low-density a-InGaZnO₄ (ρ = 4.75 g/cm³), O atom (bonded to 1 In, 1 Ga and 1 Zn; 2.72 Å from the defect) at an O vacancy (charge 0; the missing O was bonded to 2 In, 1 Ga and 1 Zn; nearest metals Zn at 1.8 Å, Ga at 1.9 Å, In at 2.6 Å, In at 2.6 Å and Ga at 3.3 Å) by HSE06 on r²SCAN geometries (remark: such values missed their lab check; a learned potential made the glass; the sign means little, as η is near 1) => quadrupole coupling C_Q of ¹⁷O 4.24 MHz